Simulation summary

| compound | symmetry | case | method | remark | solution energy referenced to the solute chemical potential at saturation [eV] | solute relaxation volume [Å³ per solute atom] | impurity moment μ_imp [μ_B] |
|---|---|---|---|---|---|---|---|
| orthorhombic Er2Ni2Al | Immm, no. 71 | dilute-limit Mn incorporation | r²SCAN | it replaces Al; 4f moments left out | 0.08 | 0.6 | 3.7 |